Calculated properties

Hf3ZrN4 (space group Cmmm); PET-MAD-S 1.6 (machine-learned potential) (remark: without LO-TO splitting); top zone-centre optical mode 526 cm^-1
Mg2GeO2Te2 (space group No. 8); PBEsol; formation energy from the elements -1.27 eV per atom
Sn3GeSi2N8 (space group Pm), +3% biaxial strain in the (001) plane; HSE06@PBE; computed energy gap 2.47 eV
gamma-copper monobromide (space group No. 216), -1% [111] uniaxial strain; PBEsol; lattice parameter a 5.577 Å; calculated density 5.494 g/cm^3; mean nearest-neighbour (NN) spacing 2.414 Å; shortest bond length from Br to its first coordination sphere 2.414 Å; maximum distance from Br to its first-shell neighbors 2.418 Å; vs experimental value: unstrained CuBr (sphalerite, F-43m): a = 5.643 Å (shock-synthesized, metastable contracted cell), density 5.06 g/cm³